Q: What does r2SCAN+rVV10 give for C2H6AlBr3Te [Pbcm]?
A: The mean on site force constant (Al) is 203 N/m, the mean on site force constant (C) is 715 N/m, the mean on site force constant (H) is 224 N/m, the mean on site force constant (Te) is 233 N/m and the mean on site force constant (Br) is 75 N/m.

Task: estimate the DFT (r2SCAN) result for CaAl2C2 [P-3m1].
Answer: mean on site force constant (Ca) 126 N/m, mean on site force constant (Al) 253 N/m and mean on site force constant (C) 218 N/m

Task: estimate the r2SCAN+rVV10 result for HfTeSe [C2/m].
Answer: mean on site force constant (Hf) 140 N/m, mean on site force constant (Te) 107 N/m and mean on site force constant (Se) 120 N/m

Task: estimate the r2SCAN+U result for Ti4V2O9 [Cc].
Answer: mean on site force constant (Ti) 282 N/m, mean on site force constant (V) 231 N/m and mean on site force constant (O) 192 N/m

Q: What does r2SCAN+rVV10 give for HfP2Se6 [R3]?
A: The mean on site force constant (Hf) is 188 N/m, the mean on site force constant (P) is 297 N/m and the mean on site force constant (Se) is 126 N/m.

Q: What does DFT (r2SCAN) give for B20 CrSi?
A: The mean on site force constant (Cr) is 222 N/m and the mean on site force constant (Si) is 165 N/m.

Task: estimate the DFT (r2SCAN) result for monoclinic Gd2O3.
Answer: mean on site force constant (Gd) 231 N/m and mean on site force constant (O) 148 N/m

Q: What does DFT (r2SCAN) give for SrZnPdF6 [P312]?
A: The mean on site force constant (Sr) is 119 N/m, the mean on site force constant (Zn) is 175 N/m, the mean on site force constant (Pd) is 239 N/m and the mean on site force constant (F) is 93 N/m.